{"formula": "trimolybdenum silicide", "sg": "No. 223", "case": "Cr3Si-type structure, in shear on (001) along [010], other stresses relaxed", "xc": "r²SCAN", "distance between the Mo-Si neighbours that the load stretches most (at 0% shear strain) [Å]": 2.731, "distance between the Mo-Si neighbours that the load stretches most (at 1.4% shear strain) [Å]": 2.747, "distance between the Mo-Si neighbours that the load stretches most (at 3.5% shear strain) [Å]": 2.774, "distance between the Mo-Si neighbours that the load stretches most (at 7% shear strain) [Å]": 2.823, "distance between the Mo-Si neighbours that the load stretches most (at 10.5% shear strain) [Å]": 2.874, "distance between the Mo-Si neighbours that the load stretches most (at 14% shear strain) [Å]": 2.932}